DFT results

## tetragonal Sb2OTe2 in P4/nmm
PBE+D3(BJ) results
E_form: -0.39 eV per atom

## BiS2 in C2/m, +1% biaxial strain in the (001) plane
PBE+D3(BJ) results
a-axis length: 15.96 Å
unit-cell edge length b: 4.037 Å
unit-cell edge length c: 11.19 Å
mass per unit volume: 6.431 g/cm³
nearest-neighbor distance averaged over all atoms: 2.464 Å
smallest first-neighbour distance of sulfur: 2.055 Å

## tetragonal Ge2VO4 in P42/mbc
PBE+U results
magnetic moment: 0.00 μB/atom

## LiAlBr4, sheet, on the lattice of LiAlCl4
PBE results
conduction band minimum below the vacuum level: 3.51 eV